Calculated properties

At the r2SCAN level, Nb1 O6 Ru1 Sr2 [I4/m] (-1.6% biaxial strain in the (001) plane) shows a total magnetic moment per atom of 0.10 μB/atom.

At the PBE level, Mg3Cu4O7 [R3m] shows a total magnetic moment per atom of 0.07 μB/atom.

At the PBE level, Mo1 Re1 Te4 [P$\bar{6}$m2] shows a total magnetic moment per atom of 0.10 μB/atom.

According to PBE, Co1 Cu1 [P$\bar{6}$m2] (-0.8% uniaxial strain along [11-20]) has a total magnetic moment per atom of 0.79 μB/atom.